Q: What does r2SCAN give for Si-doped AlAs (F-43m, 6.25% of As sites substituted, 1.4×10²¹ cm⁻³) (non-SOC calculation, ordered array of neutral impurities, host at its undoped r2SCAN lattice constants) (remark: not checked against measurements)?
A: The energy shift upon doping of the lowest component of the split valence band maximum is -0.501 eV, the lowest-sublevel spectral weight of the split valence band edge E$_v$ is 14 %, the doping shift ΔE$_v$ of the second-lowest-energy component of the split VB edge is 0.247 eV and the share of the valence-band-edge spectral weight in the second-lowest split level is 85 %.

Q: What does r²SCAN on r²SCAN+rVV10 geometries give for Ru-substituted 2H-MoS$_2$ (P63/mmc, 4.17% of Mo replaced, N_Ru = 7.7×10²⁰ cm⁻³) (3D bulk layered phase, charge-neutral ordered dopants, undoped r2SCAN+rVV10 cell, mm2 dopant site, no spin-orbit) (remark: not checked against measurements; another form is close in energy, and other methods may prefer it; the valence band edge is ill-defined)?
A: The energy shift upon doping of the lowest component of the split valence band maximum is -0.108 eV, the lowest-sublevel spectral weight of the split valence band edge E$_v$ is 74 %, the doping shift ΔE$_v$ of the second-lowest-energy component of the split VB edge is 0.168 eV and the share of the valence-band-edge spectral weight in the second-lowest split level is 21 %.

Task: estimate the r²SCAN on r²SCAN+rVV10 geometries result for 2H-WSe$_2$ (P63/mmc) with 12.5% of the W atoms replaced by V (2.0×10²¹ cm⁻³) (layered bulk, neutral dopants in a periodic supercell, undoped r2SCAN+rVV10 lattice parameters, without SOC) (remark: not checked against measurements).
Answer: shift due to doping of the lowest-energy minority-spin level arising from the splitting of the valence band maximum (VBM) -0.685 eV, share of the valence-band-edge spectral weight in its lowest-energy split component (minority spin) 13 %, energy shift on doping of the second-lowest component of the split valence band maximum in the minority-spin channel 0.323 eV and spectral weight of the second-lowest VBM-derived level (minority spin) 87 %

Q: What does r2SCAN give for Cd-doped SiGe (F-43m, 6.25% of Ge sites substituted, 1.5×10²¹ cm⁻³) (ordered alloy, neutral dopants in a periodic supercell, undoped r2SCAN lattice parameters, without SOC) (remark: not checked against measurements)?
A: The energy shift upon doping of the lowest component of the split valence band maximum is -0.756 eV, the lowest-sublevel spectral weight of the split valence band edge E$_v$ is 23 %, the doping shift ΔE$_v$ of the second-lowest-energy component of the split VB edge is 0.503 eV and the share of the valence-band-edge spectral weight in the second-lowest split level is 73 %.